Computed values

1. AlGaCaTe₄ [P4/nbm, tetragonal]: DD-r²SCANH+SOC computed smallest direct gap 1.611 eV
2. TaCuAl [P-62m]: GGA-PBEsol (remark: without LO-TO splitting) ω_max(Γ) 329 1/cm
3. PbCa₃S₄ [P4/mmm, tetragonal], P = 2 GPa: GGA-PBEsol (remark: without LO-TO splitting) ω_max(Γ) 283 1/cm
4. In₄KI₅ [I4/m, tetragonal]: r²SCAN lowest optical-branch frequency at the BZ center (negative for an imaginary mode) 15.39 1/cm, mean high-frequency relative permittivity 5.758, n_avg (long-wavelength limit, mean over directions) 2.400